Computed values

At the HSE06 level, YTiN2 in R-3m (on the lattice of YHfN2) (remark: without LO-TO splitting) shows a highest phonon wavenumber at q = 0 (without LO–TO splitting) of 521 cm-1.
At the LAK level, GeS2 in Pna21 (on the lattice of SiS2) shows a computed Eg^dir of 3.140 eV.
At the PBEsol level, trigonal TiAlSi in P3212 shows an electronic density of states near the Fermi level (within about 0.2 eV) of 0.780 states/eV per atom.
At the r2SCAN level, Li3NbO4 in I4/mmm (at 3 GPa) shows a lattice constant a of 4.088 angstrom, a c-axis lattice parameter of 8.301 angstrom, a mass density of 4.255 g/cm³, an avg. NN distance rNN of 1.995 angstrom, a minimum first-shell distance around Nb of 1.908 angstrom and a maximum distance from Nb to its first-shell neighbors of 2.044 angstrom.
At the HSE06 level, tetragonal GeSi5C6 in P-4m2 (constrained to the SnSi5C6 lattice) shows a computed Eg^dir of 2.293 eV.
According to TPSS, tetragonal MgSc3Ag2 in P4/mmm has an average volume per atom of 20.9 Å³/atom.
At the MS-B86bl level, tetragonal CaIrSn in P4/nmm (under 6 GPa) shows an average volume per atom of 21.7 Å³/atom.
According to PET-OMAD-S (machine-learned potential), cubic PdPtSi in F-43m has a compression modulus of 196 GPa.
At the PBEsol level, MgSe2 in C2/m (remark: without LO-TO splitting) shows a highest phonon wavenumber at q = 0 (without LO–TO splitting) of 267 cm-1.
At the revTPSS level, tetragonal CsCo2P2 in I4/mmm (uniaxial strain ∥ [001]: -0.8%) shows an electronic density of states near the Fermi level (within about 0.2 eV) of 0.489 states/eV per atom.
At the LDA level, trigonal In2S in P-3m1 shows an average volume per atom of 23.2 Å³/atom.
At the PBEsol level, orthorhombic ordered InP0.25As0.25Sb0.5 in Pmm2 (under 3 GPa) (remark: without LO-TO splitting) shows a highest phonon wavenumber at q = 0 (without LO–TO splitting) of 304 cm-1.
At the PBEsol level, monoclinic LaYSc2Au4Si4 in C2/m shows a Debye temperature derived from elastic moduli of 299.2 K.
According to WC, tetragonal MoCu2Ni in P4/mmm has a computed VBM–CBM gap of 0.00 eV.
At the LDA level, tetragonal MgScSn2 in P4/mmm shows an electronic density of states near the Fermi level (within about 0.2 eV) of 0.530 states/eV per atom.
According to MACE-MPA-0 (machine-learned potential), Eu2Au4ZnGaIn2 in C222 has an average volume per atom of 23.2 Å³/atom.